{"formula": "amorphous Si3N4 with 4.3 NH2 and 4.3 NH per nm², carrying the product of N-H* + MoO2Br2 → N-MoO2Br* + HBr", "case": "reaction MoO2Br* + H2 → MoHO2* + HBr, 1.16 nm² cell, gas at 10 Pa", "xc": "transition-state theory on r²SCAN+rVV10", "remark": "not checked against measurements; its edge-sharing tetrahedra may be unusually reactive; one patch of a glass that a learned potential made; the adsorbed by-product has given its proton to another atom; the precursor's own reaction is doubtful; the slab has a lower form", "common logarithm of the net per-site reaction rate in s⁻¹ at 150 °C, competition from other reactions ignored": -11.8, "common logarithm of the net per-site reaction rate in s⁻¹ at 250 °C, competition from other reactions ignored": -9.0, "common logarithm of the net per-site reaction rate in s⁻¹ at 350 °C, competition from other reactions ignored": -7.1, "common logarithm of the net per-site reaction rate in s⁻¹ at 450 °C, competition from other reactions ignored": -5.8}
{"formula": "amorphous SiO2 with 4.1 OH per nm²", "case": "reaction Mo(CO)6 → Mo(CO)5* + CO at a full inhibitor layer of bis(dimethylamino)dimethylsilane (bound by SiMe2(NMe2)2 + H* → SiC4H12N* + C2H7N; 2.1 per nm²), 1.45 nm² cell, gas at 10 Pa", "xc": "transition-state theory on r²SCAN+rVV10", "remark": "not checked against measurements; one patch of a glass that a learned potential made; the slab has a lower form; with estimated vibrations", "common logarithm of the net per-site reaction rate in s⁻¹ at 150 °C, competition from other reactions ignored": -12.8, "common logarithm of the net per-site reaction rate in s⁻¹ at 250 °C, competition from other reactions ignored": -10.4, "common logarithm of the net per-site reaction rate in s⁻¹ at 350 °C, competition from other reactions ignored": -8.7}
{"formula": "bare ruthenium(0001)", "case": "reaction BuCHCH2 → C6H11* + H* (by C-H scission; BuCHCH2 = 1-hexene), in-plane cell area 1.01 nm², pressure of the gas 10 Pa", "xc": "transition-state theory on rev-vdW-DF2//r²SCAN+rVV10", "remark": "this method missed its lab check on sticking probabilities; assumes that the H is carried off", "common logarithm of the net per-site reaction rate in s⁻¹ at 150 °C, competition from other reactions ignored": 4.4, "common logarithm of the net per-site reaction rate in s⁻¹ at 250 °C, competition from other reactions ignored": 4.4, "common logarithm of the net per-site reaction rate in s⁻¹ at 350 °C, competition from other reactions ignored": 4.4, "common logarithm of the net per-site reaction rate in s⁻¹ at 450 °C, competition from other reactions ignored": 4.3}
{"formula": "bare molybdenum(110)", "case": "reaction [C4H9S]* + TaCl5 → Cl* + [C4H9S]TaCl4* at a full inhibitor layer of butanethiol (bound by BuSH → C4H9S* + ½ H2; 5.9 per nm²), less one molecule per cell,, in-plane cell area 1.54 nm², pressure of the gas 10 Pa", "xc": "transition-state theory on optB88-vdW//r²SCAN+rVV10", "remark": "not checked against measurements; from a constrained structure, not a true saddle; its electronic state is in doubt; other bonds change too; the adsorbed precursor is ionized, so this holds only at about one per cell; the separated products may be too high; the top may be a constrained point on the way into the layer; with estimated vibrations", "common logarithm of the net per-site reaction rate in s⁻¹ at 250 °C, competition from other reactions ignored": -7.4, "common logarithm of the net per-site reaction rate in s⁻¹ at 400 °C, competition from other reactions ignored": -5.9, "common logarithm of the net per-site reaction rate in s⁻¹ at 550 °C, competition from other reactions ignored": -4.9}
{"formula": "bare tungsten(110)", "case": "reaction Mo(NtBu)2(NMe2)2 → Mo(NtBu)(NMe2)2* + NtBu* (Mo(NtBu)2(NMe2)2 = bis(tert-butylimido)bis(dimethylamido)molybdenum) at a full inhibitor layer of pyridine (bound by pyridine → C5H4N* + ½ H2; 4.7 per nm²), in-plane cell area 1.48 nm², pressure of the gas 10 Pa", "xc": "transition-state theory on optB88-vdW//r²SCAN+rVV10", "remark": "not checked against measurements; a surface atom is drawn up, over an unknown barrier; from a constrained structure, not a true saddle; the final products' energy is unknown; with estimated vibrations", "common logarithm of the net per-site reaction rate in s⁻¹ at 150 °C, competition from other reactions ignored": -66.0, "common logarithm of the net per-site reaction rate in s⁻¹ at 250 °C, competition from other reactions ignored": -54.7, "common logarithm of the net per-site reaction rate in s⁻¹ at 350 °C, competition from other reactions ignored": -47.0}
{"formula": "bare copper(111)", "case": "reaction Hf(NMe2)4 → Hf(NMe2)3* + NMe2* (Hf(NMe2)4 = tetrakis(dimethylamido)hafnium) at a full inhibitor layer of 2,2,6,6-tetramethyl-3,5-heptanedione (enol) (bound by Hthd → C11H19O2* + ½ H2; 1.3 per nm²), in-plane cell area 1.48 nm², pressure of the gas 10 Pa", "xc": "transition-state theory on rev-vdW-DF2//r²SCAN+rVV10", "remark": "not checked against measurements; no saddle was found; the inhibitors move aside, over an unknown barrier; the product can fall back, so it assumes a further step that takes 1 s; the products lie above the transition state; with estimated vibrations", "common logarithm of the net per-site reaction rate in s⁻¹ at 150 °C, competition from other reactions ignored": -30.0, "common logarithm of the net per-site reaction rate in s⁻¹ at 250 °C, competition from other reactions ignored": -27.8, "common logarithm of the net per-site reaction rate in s⁻¹ at 350 °C, competition from other reactions ignored": -26.3}
{"formula": "amorphous MoO3 with 4.1 OH per nm² (a model of molybdenum's native oxide), carrying the product of O-H* + MoO2Cl2 → O-MoO2Cl* + HCl", "case": "reaction MoO2Cl* + H2 → MoHOCl(OH)*, 1.46 nm² cell, gas at 10 Pa", "xc": "transition-state theory on rev-vdW-DF2//r²SCAN+rVV10", "remark": "not checked against measurements; one patch of a glass that a learned potential made; the precursor's own reaction is doubtful; the product can fall back, so it assumes a further step that takes 1 s", "common logarithm of the net per-site reaction rate in s⁻¹ at 150 °C, competition from other reactions ignored": -15.4, "common logarithm of the net per-site reaction rate in s⁻¹ at 250 °C, competition from other reactions ignored": -14.2, "common logarithm of the net per-site reaction rate in s⁻¹ at 350 °C, competition from other reactions ignored": -13.6, "common logarithm of the net per-site reaction rate in s⁻¹ at 450 °C, competition from other reactions ignored": -13.2}
{"formula": "clean TiN(100) surface", "case": "reaction RuCp2 → C10H9Ru* + H* (by C-H scission, on the surface's metal atoms; RuCp2 = bis(cyclopentadienyl)ruthenium) at a full inhibitor layer of 3-hexyne (bound by hexyne → C6H9* + ½ H2; 2.8 per nm²), in-plane cell area 1.78 nm², pressure of the gas 10 Pa", "xc": "transition-state theory on r²SCAN+rVV10", "remark": "not checked against measurements; a higher saddle may lie on the way; an unconfirmed saddle; assumes that the H is carried off; its electronic state is in doubt; with estimated vibrations", "common logarithm of the net per-site reaction rate in s⁻¹ at 150 °C, competition from other reactions ignored": -25.2, "common logarithm of the net per-site reaction rate in s⁻¹ at 250 °C, competition from other reactions ignored": -20.3, "common logarithm of the net per-site reaction rate in s⁻¹ at 350 °C, competition from other reactions ignored": -17.0}
{"formula": "amorphous HfO2 with 6.7 OH per 100 Å² of surface", "case": "reaction O-[C4H12NSi]* + HfCp2Cl2 → O-Hf(C5H5)2Cl* + [C4H12NSi]Cl (HfCp2Cl2 = dichlorobis(cyclopentadienyl)hafnium) at a full inhibitor layer of bis(dimethylamino)dimethylsilane (bound by SiMe2(NMe2)2 + H* → SiC4H12N* + C2H7N; 1.7 per nm²), in-plane cell area 1.19 nm², pressure of the gas 10 Pa", "xc": "transition-state theory on ωB97M-V//r²SCAN+rVV10", "remark": "not checked against measurements; from a constrained structure, not a true saddle; one patch of a glass that a learned potential made; the final products' energy is unknown; with estimated vibrations", "common logarithm of the net per-site reaction rate in s⁻¹ at 150 °C, competition from other reactions ignored": -36.1, "common logarithm of the net per-site reaction rate in s⁻¹ at 250 °C, competition from other reactions ignored": -29.3, "common logarithm of the net per-site reaction rate in s⁻¹ at 350 °C, competition from other reactions ignored": -24.6}
{"formula": "amorphous Al2O3 with 7.2 OH per 100 Å² of surface", "case": "reaction WF6 → WF5* + F* at a full inhibitor layer of aniline (bound by aniline + OH* → C6H6N* + H2O; 4.5 per nm²), in-plane cell area 1.11 nm², pressure of the gas 10 Pa", "xc": "transition-state theory on rev-vdW-DF2//r²SCAN+rVV10", "remark": "not checked against measurements; a higher saddle may lie on the way; one patch of a glass that a learned potential made; the product can fall back, so it assumes a further step that takes 1 s; the slab has a lower form; with estimated vibrations", "common logarithm of the net per-site reaction rate in s⁻¹ at 250 °C, competition from other reactions ignored": -36.4, "common logarithm of the net per-site reaction rate in s⁻¹ at 400 °C, competition from other reactions ignored": -31.2, "common logarithm of the net per-site reaction rate in s⁻¹ at 550 °C, competition from other reactions ignored": -27.9}
{"formula": "amorphous Ta2O5 with 4.7 OH per 100 Å² of surface", "case": "reaction [C6H6N]* + Ru(tmm)(CO)3 → [C6H6N]Ru(tmm)(CO)2* + CO (Ru(tmm)(CO)3 = tricarbonyl(trimethylenemethane)ruthenium) at a full inhibitor layer of aniline (bound by aniline + OH* → C6H6N* + H2O; 3.9 per nm²), less one molecule per cell,, in-plane cell area 1.27 nm², pressure of the gas 10 Pa", "xc": "transition-state theory on r²SCAN+rVV10", "remark": "not checked against measurements; from a constrained structure, not a true saddle; one patch of a glass that a learned potential made; the slab has a lower form; with estimated vibrations", "common logarithm of the net per-site reaction rate in s⁻¹ at 150 °C, competition from other reactions ignored": -22.3, "common logarithm of the net per-site reaction rate in s⁻¹ at 250 °C, competition from other reactions ignored": -18.3, "common logarithm of the net per-site reaction rate in s⁻¹ at 350 °C, competition from other reactions ignored": -15.6}
{"formula": "native-oxide model for ruthenium consisting of a disordered RuO2 layer on Ru(0001) with 3.8 OH per square nanometre", "case": "reaction Hacac → acac* + H* (by O-H scission; Hacac = acetylacetone (enol)), in-plane cell area 1.57 nm², pressure of the gas 10 Pa", "xc": "transition-state theory on optB88-vdW//r²SCAN+rVV10", "remark": "r2SCAN+rVV10 missed its lab check on sticking probabilities; a lower path may exist; its electronic state is in doubt; one patch of a glass that a learned potential made; the product can fall back, so it assumes a further step that takes 1 s", "common logarithm of the net per-site reaction rate in s⁻¹ at 150 °C, competition from other reactions ignored": -1.9, "common logarithm of the net per-site reaction rate in s⁻¹ at 250 °C, competition from other reactions ignored": -4.4, "common logarithm of the net per-site reaction rate in s⁻¹ at 350 °C, competition from other reactions ignored": -6.1, "common logarithm of the net per-site reaction rate in s⁻¹ at 450 °C, competition from other reactions ignored": -7.3}
{"formula": "amorphous TiO2 with 4.1 OH per nm²", "case": "reaction O-H* + RuCpEt(CO)2 → O-Ru(C5H5)(CO)2* + C2H6 (RuCpEt(CO)2 = dicarbonyl(cyclopentadienyl)(ethyl)ruthenium), 1.46 nm² cell, gas at 10 Pa", "xc": "transition-state theory on optB88-vdW//r²SCAN+rVV10", "remark": "r2SCAN+rVV10 missed its lab check on sticking probabilities; one patch of a glass that a learned potential made", "common logarithm of the net per-site reaction rate in s⁻¹ at 150 °C, competition from other reactions ignored": -0.1, "common logarithm of the net per-site reaction rate in s⁻¹ at 250 °C, competition from other reactions ignored": -0.4, "common logarithm of the net per-site reaction rate in s⁻¹ at 350 °C, competition from other reactions ignored": -0.6, "common logarithm of the net per-site reaction rate in s⁻¹ at 450 °C, competition from other reactions ignored": -0.7}